## In-Ga-Zn oxide (amorphous, 2:3:1 metal atomic ratio), O atom (neighbours Ga at 2.01 Å (which has 5 O), Ga at 2.03 Å (5 O), In at 2.10 Å (5 O), In at 2.39 Å (6 O)), sample 8, generated by quenching, no defect introduced, smeared by 1 eV, energy axis anchored to the peak position measured for ZnO
LAK with a full core hole on r2SCAN geometries results
remark: such values missed their lab check; a learned potential made the glass
O K-edge absorption threshold (taken at a cross-section of 0.25 Mb): 531.99 eV
spectral centroid E$_c$ of the oxygen K-edge absorption in the range 528 to 548 eV: 538.37 eV
O K-edge XAS peak position (1st of 4 peaks): 534.1 eV
O K-edge XAS peak position (peak 2 of 4): 536.6 eV
position of the 3rd of 4 oxygen K-edge X-ray absorption peaks: 540.1 eV
4th peak energy in O K-XANES (of 4 peaks): 545.8 eV

## In-Ga-Zn oxide (amorphous, 5:1:6 metal atomic ratio), O atom (neighbours Zn at 1.96 Å (which has 4 O), In at 2.13 Å (5 O), In at 2.17 Å (6 O), In at 2.22 Å (5 O)), sample 7, generated by quenching, no defect introduced, smeared by 1 eV, energy axis anchored to the peak position measured for ZnO
r2SCAN with a full core hole results
remark: such values missed their lab check; a learned potential made the glass
O K-edge absorption threshold (taken at a cross-section of 0.25 Mb): 531.79 eV
spectral centroid E$_c$ of the oxygen K-edge absorption in the range 528 to 548 eV: 538.46 eV
O K-edge XAS peak position (1st of 4 peaks): 533.7 eV
O K-edge XAS peak position (peak 2 of 4): 537.5 eV
position of the 3rd of 4 oxygen K-edge X-ray absorption peaks: 540.5 eV
4th peak energy in O K-XANES (of 4 peaks): 543.1 eV

## amorphous Ga-Zn-O with Ga:Zn = 1:2, O atom (neighbours Ga at 1.87 Å (which has 4 O), Zn at 1.97 Å (4 O), Zn at 2.00 Å (4 O), Zn at 2.17 Å (4 O)), sample 1, generated by quenching, no defect introduced, smeared by 1 eV, energy axis anchored to the peak position measured for ZnO
r2SCAN with half a core hole results
remark: such values missed their lab check; a learned potential made the glass
O K-edge absorption threshold (taken at a cross-section of 0.25 Mb): 532.45 eV
spectral centroid E$_c$ of the oxygen K-edge absorption in the range 528 to 548 eV: 538.96 eV
O K-edge XAS peak position (1st of 3 peaks): 534.9 eV
O K-edge XAS peak position (peak 2 of 3): 538.4 eV
position of the 3rd of 3 oxygen K-edge X-ray absorption peaks: 542.9 eV

## In-Ga-Zn oxide (amorphous, 2:1:3 metal atomic ratio), mean spectrum of 8 random O atoms, sample 7, generated by quenching, no defect introduced, smeared by 1 eV, energy axis anchored to the peak position measured for ZnO
r2SCAN with half a core hole results
remark: such values missed their lab check; a learned potential made the glass
O K-edge absorption threshold (taken at a cross-section of 0.25 Mb): 531.90 eV
spectral centroid E$_c$ of the oxygen K-edge absorption in the range 528 to 548 eV: 538.72 eV
energy position E$_{max}$ of the only O K-edge XAS maximum: 537.4 eV

## In-Ga-Zn oxide (amorphous, 3:2:1 metal atomic ratio), O atom (neighbours Ga at 1.82 Å (which has 4 O), In at 2.08 Å (6 O), In at 2.14 Å (6 O)), sample 1, generated by quenching, no defect introduced, smeared by 1 eV, energy axis anchored to the peak position measured for ZnO
LAK with a full core hole on r2SCAN geometries results
remark: such values missed their lab check; a learned potential made the glass
O K-edge absorption threshold (taken at a cross-section of 0.25 Mb): 531.77 eV
spectral centroid E$_c$ of the oxygen K-edge absorption in the range 528 to 548 eV: 538.44 eV
O K-edge XAS peak position (1st of 4 peaks): 534.3 eV
O K-edge XAS peak position (peak 2 of 4): 536.0 eV
position of the 3rd of 4 oxygen K-edge X-ray absorption peaks: 539.3 eV
4th peak energy in O K-XANES (of 4 peaks): 546.6 eV

## amorphous In-Zn-O with In:Zn = 1:2, O atom (neighbours Zn at 2.03 Å (which has 4 O), Zn at 2.06 Å (4 O), Zn at 2.11 Å (5 O), In at 2.38 Å (6 O)), sample 1, generated by quenching, no defect introduced, smeared by 1 eV, energy axis anchored to the peak position measured for ZnO
r2SCAN with a full core hole results
remark: such values missed their lab check; a learned potential made the glass
O K-edge absorption threshold (taken at a cross-section of 0.25 Mb): 531.43 eV
spectral centroid E$_c$ of the oxygen K-edge absorption in the range 528 to 548 eV: 537.83 eV
O K-edge XAS peak position (1st of 2 peaks): 534.1 eV
O K-edge XAS peak position (peak 2 of 2): 536.9 eV

## In-Ga-Zn oxide (amorphous, 1:1:2 metal atomic ratio), O atom (neighbours Zn at 1.88 Å (which has 4 O), Zn at 2.04 Å (4 O), In at 2.12 Å (6 O), Zn at 2.14 Å (5 O)), sample 6, generated by quenching, no defect introduced, smeared by 1 eV, energy axis anchored to the peak position measured for ZnO
r2SCAN with half a core hole results
remark: such values missed their lab check; a learned potential made the glass
O K-edge absorption threshold (taken at a cross-section of 0.25 Mb): 531.81 eV
spectral centroid E$_c$ of the oxygen K-edge absorption in the range 528 to 548 eV: 538.64 eV
O K-edge XAS peak position (1st of 3 peaks): 534.3 eV
O K-edge XAS peak position (peak 2 of 3): 537.8 eV
position of the 3rd of 3 oxygen K-edge X-ray absorption peaks: 544.4 eV

## amorphous InGaZnO4 (cooled at 270 K/ps), O atom (neighbours Ga at 1.86 Å (which has 4 O), Ga at 1.90 Å (4 O), Zn at 2.10 Å (4 O)), defect-free, quenched sample 8, 1 eV broadening, energy scale calibrated to ZnO's measured peak
r2SCAN with half a core hole results
remark: such values missed their lab check; a learned potential made the glass
O K-edge absorption threshold (taken at a cross-section of 0.25 Mb): 532.37 eV
spectral centroid E$_c$ of the oxygen K-edge absorption in the range 528 to 548 eV: 538.83 eV
O K-edge XAS peak position (1st of 2 peaks): 534.8 eV
O K-edge XAS peak position (peak 2 of 2): 538.0 eV

## amorphous Ga-Zn oxide (Ga:Zn = 5:1), O atom (neighbours Ga at 1.81 Å (which has 4 O), Ga at 1.82 Å (4 O), Zn at 2.07 Å (4 O); 3.41 Å from the defect) at an O vacancy (charge 0; the missing O was bonded to 2 Ga and 1 Zn; nearest metals Ga at 1.2 Å, Ga at 1.6 Å, Zn at 2.5 Å, Ga at 3.1 Å and Ga at 3.3 Å), 1 eV broadening, energy scale calibrated to ZnO's measured peak
r2SCAN with half a core hole results
remark: such values missed their lab check; a learned potential made the glass
O K-edge absorption threshold (taken at a cross-section of 0.25 Mb): 532.59 eV
spectral centroid E$_c$ of the oxygen K-edge absorption in the range 528 to 548 eV: 539.06 eV
O K-edge XAS peak position (1st of 3 peaks): 535.3 eV
O K-edge XAS peak position (peak 2 of 3): 539.9 eV
position of the 3rd of 3 oxygen K-edge X-ray absorption peaks: 546.2 eV

## amorphous Ga-Zn-O with Ga:Zn = 1:1, O atom (of a hydroxyl; neighbours Ga at 1.98 Å (which has 5 O), Zn at 2.08 Å (5 O), Zn at 2.25 Å (5 O); H at 0.983 Å; 0.98 Å from the defect) at interstitial H (charge +1; as a hydroxyl; nearest metals Zn at 2.5 Å, Ga at 2.5 Å, Zn at 2.5 Å, Zn at 2.6 Å and Ga at 2.8 Å), 1 eV broadening, energies calibrated against the measured ZnO peak
LAK with a full core hole on r2SCAN geometries results
remark: such values missed their lab check; a learned potential made the glass; includes a lasting rearrangement of the glass
O K-edge absorption threshold (taken at a cross-section of 0.25 Mb): 533.81 eV
spectral centroid E$_c$ of the oxygen K-edge absorption in the range 528 to 548 eV: 539.48 eV
O K-edge XAS peak position (1st of 2 peaks): 535.5 eV
O K-edge XAS peak position (peak 2 of 2): 538.6 eV

## amorphous In-Ga-O with In:Ga = 1:2, O atom (neighbours Ga at 1.84 Å (which has 5 O), Ga at 1.85 Å (5 O), In at 2.17 Å (6 O)), sample 6, generated by quenching, no defect introduced, smeared by 1 eV, energy axis anchored to the peak position measured for ZnO
LAK with a full core hole on r2SCAN geometries results
remark: such values missed their lab check; a learned potential made the glass
O K-edge absorption threshold (taken at a cross-section of 0.25 Mb): 532.37 eV
spectral centroid E$_c$ of the oxygen K-edge absorption in the range 528 to 548 eV: 538.93 eV
O K-edge XAS peak position (1st of 3 peaks): 534.6 eV
O K-edge XAS peak position (peak 2 of 3): 536.4 eV
position of the 3rd of 3 oxygen K-edge X-ray absorption peaks: 540.8 eV

## In-Ga-Zn oxide (amorphous, 1:3:2 metal atomic ratio), O atom (neighbours Ga at 1.79 Å (which has 4 O), Ga at 1.86 Å (4 O), Ga at 2.02 Å (5 O)), sample 6, generated by quenching, no defect introduced, smeared by 1 eV, energy axis anchored to the peak position measured for ZnO
r2SCAN with a full core hole results
remark: such values missed their lab check; a learned potential made the glass
O K-edge absorption threshold (taken at a cross-section of 0.25 Mb): 532.92 eV
spectral centroid E$_c$ of the oxygen K-edge absorption in the range 528 to 548 eV: 538.83 eV
O K-edge XAS peak position (1st of 2 peaks): 535.0 eV
O K-edge XAS peak position (peak 2 of 2): 540.8 eV

## amorphous In-Zn-O with In:Zn = 5:1, O atom (neighbours Zn at 2.05 Å (which has 5 O), In at 2.12 Å (6 O), In at 2.20 Å (6 O), In at 2.28 Å (6 O)), sample 1, generated by quenching, no defect introduced, smeared by 1 eV, energy axis anchored to the peak position measured for ZnO
r2SCAN with a full core hole results
remark: such values missed their lab check; a learned potential made the glass
O K-edge absorption threshold (taken at a cross-section of 0.25 Mb): 531.54 eV
spectral centroid E$_c$ of the oxygen K-edge absorption in the range 528 to 548 eV: 538.12 eV
O K-edge XAS peak position (1st of 2 peaks): 533.0 eV
O K-edge XAS peak position (peak 2 of 2): 537.4 eV

## amorphous In-Zn-O with In:Zn = 1:1, O atom (neighbours Zn at 1.97 Å (which has 4 O), In at 2.07 Å (6 O), Zn at 2.08 Å (4 O), In at 2.31 Å (6 O)), sample 5, generated by quenching, no defect introduced, smeared by 1 eV, energy axis anchored to the peak position measured for ZnO
LAK with a full core hole on r2SCAN geometries results
remark: such values missed their lab check; a learned potential made the glass
O K-edge absorption threshold (taken at a cross-section of 0.25 Mb): 531.64 eV
spectral centroid E$_c$ of the oxygen K-edge absorption in the range 528 to 548 eV: 538.04 eV
O K-edge XAS peak position (1st of 2 peaks): 534.4 eV
O K-edge XAS peak position (peak 2 of 2): 536.9 eV

## amorphous In-Zn-O with In:Zn = 1:3, O atom (neighbours Zn at 1.93 Å (which has 4 O), In at 2.07 Å (6 O), In at 2.12 Å (6 O)), sample 5, generated by quenching, no defect introduced, smeared by 1 eV, energy axis anchored to the peak position measured for ZnO
r2SCAN with a full core hole results
remark: such values missed their lab check; a learned potential made the glass
O K-edge absorption threshold (taken at a cross-section of 0.25 Mb): 531.44 eV
spectral centroid E$_c$ of the oxygen K-edge absorption in the range 528 to 548 eV: 538.18 eV
O K-edge XAS peak position (1st of 5 peaks): 533.6 eV
O K-edge XAS peak position (peak 2 of 5): 536.8 eV
position of the 3rd of 5 oxygen K-edge X-ray absorption peaks: 539.5 eV
4th peak energy in O K-XANES (of 5 peaks): 541.8 eV

## In-Ga-Zn oxide (amorphous, 2:1:1 metal atomic ratio), O atom (neighbours Ga at 1.90 Å (which has 4 O), In at 2.12 Å (5 O), In at 2.29 Å (6 O), In at 2.32 Å (5 O)), sample 5, generated by quenching, no defect introduced, smeared by 1 eV, energy axis anchored to the peak position measured for ZnO
r2SCAN with half a core hole results
remark: such values missed their lab check; a learned potential made the glass
O K-edge absorption threshold (taken at a cross-section of 0.25 Mb): 532.12 eV
spectral centroid E$_c$ of the oxygen K-edge absorption in the range 528 to 548 eV: 538.54 eV
O K-edge XAS peak position (1st of 2 peaks): 534.5 eV
O K-edge XAS peak position (peak 2 of 2): 538.5 eV

## amorphous In-Zn-O with In:Zn = 1:5, O atom (of a hydroxyl; neighbours Zn at 1.97 Å (which has 4 O), Zn at 2.09 Å (4 O), Zn at 2.22 Å (5 O); H at 0.993 Å; 0.99 Å from the defect) at interstitial H (charge +1; as a hydroxyl; nearest metals Zn at 2.3 Å, Zn at 2.4 Å, Zn at 2.5 Å, Zn at 2.5 Å and Zn at 2.8 Å), 1 eV broadening, energies calibrated against the measured ZnO peak
LAK with a full core hole on r2SCAN geometries results
remark: such values missed their lab check; a learned potential made the glass
O K-edge absorption threshold (taken at a cross-section of 0.25 Mb): 533.33 eV
spectral centroid E$_c$ of the oxygen K-edge absorption in the range 528 to 548 eV: 539.42 eV
energy position E$_{max}$ of the only O K-edge XAS maximum: 539.0 eV

## In-Ga-Zn oxide (amorphous, 1:2:1 metal atomic ratio), O atom (of a hydroxyl; neighbours Ga at 1.89 Å (which has 5 O), Zn at 2.00 Å (4 O); H at 0.976 Å; 0.98 Å from the defect) at interstitial H (charge +1; as a hydroxyl; nearest metals Ga at 2.4 Å, Zn at 2.6 Å, Ga at 2.7 Å, Ga at 3.3 Å and In at 3.4 Å), 1 eV broadening, energies calibrated against the measured ZnO peak
r2SCAN with a full core hole results
remark: such values missed their lab check; a learned potential made the glass
O K-edge absorption threshold (taken at a cross-section of 0.25 Mb): 534.09 eV
spectral centroid E$_c$ of the oxygen K-edge absorption in the range 528 to 548 eV: 539.13 eV
energy position E$_{max}$ of the only O K-edge XAS maximum: 537.9 eV

## In-Ga-Zn oxide (amorphous, 10:1:1 metal atomic ratio), O atom (of those within 4 Å) whose 1s level changes most at an O vacancy (charge 0)
LAK with a full core hole on r2SCAN geometries results
remark: such values missed their lab check; a learned potential made the glass; some sites may ionize in a larger cell; some sites aren't minima in HSE06; some sites include a lasting rearrangement of the glass
O K-edge XAS onset energy averaged over 26 sites (at a cross section of 0.25 Mb, broadened by 1 eV, aligned to the experimental ZnO peak): 531.24 eV
onset energy E$_{onset}$ of the O K absorption edge at 0.25 Mb (smallest of 26 site values, 1 eV broadening, calibrated against the measured ZnO peak): 530.57 eV
max E$_{onset}$ of the O K edge (26 sites, σ$_{abs}$ = 0.25 Mb, broadening 1 eV, aligned to exp. ZnO peak): 532.11 eV
1σ spread in the O K-edge onset energy across 26 sites: 0.35 eV
average O K-edge XAS onset for the 4 atoms with 2 In and 1 Ga nearest neighbors (σ$_{abs}$ = 0.25 Mb, 1 eV broadening, calibrated against the measured peak of ZnO): 531.48 eV
arithmetic mean of the oxygen K-edge onsets of the 6 sites whose bonding environment is 3 In (defined at 0.25 Mb, 1 eV spectral broadening, energy axis calibrated with the measured ZnO peak): 530.95 eV

## amorphous In-Ga-O with In:Ga = 2:1, O atom (neighbours Ga at 1.91 Å (which has 4 O), In at 2.12 Å (5 O), In at 2.21 Å (5 O), In at 2.31 Å (6 O); 2.32 Å from the defect) at an O vacancy (charge 0; the missing O was bonded to 4 In; nearest metals In at 1.7 Å, In at 1.9 Å, In at 2.3 Å, In at 2.4 Å and Ga at 3.5 Å), 1 eV broadening, energies calibrated against the measured ZnO peak
LAK with a full core hole on r2SCAN geometries results
remark: such values missed their lab check; a learned potential made the glass; it may ionize in a larger cell
O K-edge absorption threshold (taken at a cross-section of 0.25 Mb): 531.52 eV
spectral centroid E$_c$ of the oxygen K-edge absorption in the range 528 to 548 eV: 538.59 eV
O K-edge XAS peak position (1st of 3 peaks): 534.4 eV
O K-edge XAS peak position (peak 2 of 3): 537.8 eV
position of the 3rd of 3 oxygen K-edge X-ray absorption peaks: 539.9 eV

## In-Ga-Zn oxide (amorphous, 5:1:3 metal atomic ratio), O atom (neighbours Zn at 1.97 Å (which has 5 O), In at 2.12 Å (5 O), In at 2.14 Å (5 O), Zn at 2.27 Å (5 O)), sample 6, generated by quenching, no defect introduced, smeared by 1 eV, energy axis anchored to the peak position measured for ZnO
r2SCAN with a full core hole results
remark: such values missed their lab check; a learned potential made the glass
O K-edge absorption threshold (taken at a cross-section of 0.25 Mb): 531.31 eV
spectral centroid E$_c$ of the oxygen K-edge absorption in the range 528 to 548 eV: 538.42 eV
O K-edge XAS peak position (1st of 3 peaks): 533.0 eV
O K-edge XAS peak position (peak 2 of 3): 536.0 eV
position of the 3rd of 3 oxygen K-edge X-ray absorption peaks: 539.4 eV

## amorphous Ga-Zn-O with Ga:Zn = 2:1, O atom (neighbours Ga at 1.90 Å (which has 4 O), Zn at 1.98 Å (4 O), Zn at 2.05 Å (4 O), Zn at 2.10 Å (4 O); 1.75 Å from the defect) at an O vacancy (charge +2; the missing O was bonded to 2 Ga and 2 Zn; nearest metals Ga at 1.8 Å, Zn at 2.3 Å, Zn at 2.6 Å, Ga at 2.6 Å and Zn at 3.0 Å), 1 eV broadening, energies calibrated against the measured ZnO peak
LAK with a full core hole on r2SCAN geometries results
remark: such values missed their lab check; a learned potential made the glass; includes a lasting rearrangement of the glass
O K-edge absorption threshold (taken at a cross-section of 0.25 Mb): 531.71 eV
spectral centroid E$_c$ of the oxygen K-edge absorption in the range 528 to 548 eV: 538.43 eV
O K-edge XAS peak position (1st of 3 peaks): 532.6 eV
O K-edge XAS peak position (peak 2 of 3): 537.5 eV
position of the 3rd of 3 oxygen K-edge X-ray absorption peaks: 542.3 eV

## amorphous In-Ga-O with In:Ga = 1:1, O atom (neighbours Ga at 1.85 Å (which has 4 O), Ga at 1.88 Å (5 O), In at 2.21 Å (5 O); 3.9 Å from the defect) at an O vacancy (charge +2; the missing O was bonded to 2 In and 1 Ga; nearest metals In at 2.1 Å, In at 2.7 Å, Ga at 3.0 Å, Ga at 3.0 Å and Ga at 3.2 Å), 1 eV broadening, energies calibrated against the measured ZnO peak
r2SCAN with a full core hole results
remark: such values missed their lab check; a learned potential made the glass; includes a lasting rearrangement of the glass
O K-edge absorption threshold (taken at a cross-section of 0.25 Mb): 532.27 eV
spectral centroid E$_c$ of the oxygen K-edge absorption in the range 528 to 548 eV: 538.74 eV
O K-edge XAS peak position (1st of 2 peaks): 534.7 eV
O K-edge XAS peak position (peak 2 of 2): 538.3 eV

## amorphous Ga-Zn-O with Ga:Zn = 1:5, O atom (neighbours Zn at 1.97 Å (which has 3 O), Zn at 1.98 Å (4 O), Zn at 1.98 Å (3 O), Zn at 1.98 Å (4 O); 2.65 Å from the defect) at an O vacancy (charge 0; the missing O was bonded to 4 Zn; nearest metals Zn at 1.5 Å, Zn at 1.8 Å, Zn at 1.9 Å, Zn at 2.5 Å and Zn at 3.3 Å), 1 eV broadening, energies calibrated against the measured ZnO peak
r2SCAN with a full core hole results
remark: such values missed their lab check; a learned potential made the glass
O K-edge absorption threshold (taken at a cross-section of 0.25 Mb): 531.77 eV
spectral centroid E$_c$ of the oxygen K-edge absorption in the range 528 to 548 eV: 538.90 eV
O K-edge XAS peak position (1st of 3 peaks): 533.3 eV
O K-edge XAS peak position (peak 2 of 3): 538.0 eV
position of the 3rd of 3 oxygen K-edge X-ray absorption peaks: 542.9 eV

## amorphous In-Ga oxide (In:Ga = 1:5), O atom (neighbours Ga at 1.91 Å (which has 5 O), In at 2.12 Å (6 O), In at 2.13 Å (5 O); 2.78 Å from the defect) at an O vacancy (charge 0; the missing O was bonded to 1 In and 2 Ga; nearest metals In at 1.5 Å, Ga at 1.8 Å, Ga at 2.5 Å, Ga at 3.4 Å and Ga at 3.7 Å), 1 eV broadening, energy scale calibrated to ZnO's measured peak
LAK with a full core hole on r2SCAN geometries results
remark: such values missed their lab check; a learned potential made the glass
O K-edge absorption threshold (taken at a cross-section of 0.25 Mb): 531.56 eV
spectral centroid E$_c$ of the oxygen K-edge absorption in the range 528 to 548 eV: 538.60 eV
O K-edge XAS peak position (1st of 4 peaks): 533.0 eV
O K-edge XAS peak position (peak 2 of 4): 535.3 eV
position of the 3rd of 4 oxygen K-edge X-ray absorption peaks: 539.1 eV
4th peak energy in O K-XANES (of 4 peaks): 543.3 eV

## In-Ga-Zn oxide (amorphous, 2:1:2 metal atomic ratio), O atom (neighbours Ga at 1.97 Å (which has 5 O), In at 2.13 Å (7 O), In at 2.17 Å (5 O), Zn at 2.40 Å (5 O)), sample 5, generated by quenching, no defect introduced, smeared by 1 eV, energy axis anchored to the peak position measured for ZnO
LAK with a full core hole on r2SCAN geometries results
remark: such values missed their lab check; a learned potential made the glass
O K-edge absorption threshold (taken at a cross-section of 0.25 Mb): 531.48 eV
spectral centroid E$_c$ of the oxygen K-edge absorption in the range 528 to 548 eV: 538.42 eV
O K-edge XAS peak position (1st of 2 peaks): 533.0 eV
O K-edge XAS peak position (peak 2 of 2): 539.5 eV

## amorphous In-Ga-Zn oxide (In:Ga:Zn = 1:4:1), O atom (neighbours Ga at 1.80 Å (which has 4 O), Ga at 2.04 Å (5 O), In at 2.14 Å (6 O)), defect-free, quenched sample 1, 1 eV broadening, energy scale calibrated to ZnO's measured peak
LAK with a full core hole on r2SCAN geometries results
remark: such values missed their lab check; a learned potential made the glass
O K-edge absorption threshold (taken at a cross-section of 0.25 Mb): 531.75 eV
spectral centroid E$_c$ of the oxygen K-edge absorption in the range 528 to 548 eV: 538.48 eV
O K-edge XAS peak position (1st of 5 peaks): 534.5 eV
O K-edge XAS peak position (peak 2 of 5): 538.1 eV
position of the 3rd of 5 oxygen K-edge X-ray absorption peaks: 540.0 eV
4th peak energy in O K-XANES (of 5 peaks): 541.8 eV

## am-Ga$_2$O$_3$, O atom (neighbours Ga at 1.80 Å (which has 4 O), Ga at 1.83 Å (4 O), Ga at 1.92 Å (5 O)), sample 5, generated by quenching, no defect introduced, smeared by 1 eV, energy axis anchored to the peak position measured for ZnO
r2SCAN with a full core hole results
remark: such values missed their lab check; a learned potential made the glass
O K-edge absorption threshold (taken at a cross-section of 0.25 Mb): 533.02 eV
spectral centroid E$_c$ of the oxygen K-edge absorption in the range 528 to 548 eV: 539.21 eV
O K-edge XAS peak position (1st of 4 peaks): 535.1 eV
O K-edge XAS peak position (peak 2 of 4): 537.0 eV
position of the 3rd of 4 oxygen K-edge X-ray absorption peaks: 539.8 eV
4th peak energy in O K-XANES (of 4 peaks): 543.5 eV

## amorphous In-Zn-O with In:Zn = 2:1, O atom (neighbours Zn at 1.96 Å (which has 4 O), In at 2.16 Å (5 O), In at 2.31 Å (5 O), In at 2.38 Å (6 O); 2.37 Å from the defect) at an O vacancy (charge +2; the missing O was bonded to 4 In; nearest metals In at 2.0 Å, In at 2.1 Å, In at 2.3 Å, In at 2.6 Å and In at 3.4 Å), 1 eV broadening, energies calibrated against the measured ZnO peak
r2SCAN with a full core hole results
remark: such values missed their lab check; a learned potential made the glass
O K-edge absorption threshold (taken at a cross-section of 0.25 Mb): 531.12 eV
spectral centroid E$_c$ of the oxygen K-edge absorption in the range 528 to 548 eV: 538.05 eV
O K-edge XAS peak position (1st of 3 peaks): 533.9 eV
O K-edge XAS peak position (peak 2 of 3): 537.8 eV
position of the 3rd of 3 oxygen K-edge X-ray absorption peaks: 544.1 eV

## amorphous In-Ga-Zn oxide (In:Ga:Zn = 4:1:1), O atom (neighbours Zn at 1.99 Å (which has 4 O), In at 2.14 Å (5 O), In at 2.23 Å (6 O), In at 2.34 Å (6 O)), defect-free, quenched sample 6, 1 eV broadening, energy scale calibrated to ZnO's measured peak
r2SCAN with half a core hole results
remark: such values missed their lab check; a learned potential made the glass
O K-edge absorption threshold (taken at a cross-section of 0.25 Mb): 531.27 eV
spectral centroid E$_c$ of the oxygen K-edge absorption in the range 528 to 548 eV: 538.19 eV
O K-edge XAS peak position (1st of 4 peaks): 533.3 eV
O K-edge XAS peak position (peak 2 of 4): 536.8 eV
position of the 3rd of 4 oxygen K-edge X-ray absorption peaks: 538.8 eV
4th peak energy in O K-XANES (of 4 peaks): 544.1 eV